Calculated properties

Mg(ClO4)2·2H2O (space group C2/m), (001) surface, ending in O over Cl, from the bulk band edges
functional: r2SCAN+rVV10
E_vac − E_VBM: 9.35 eV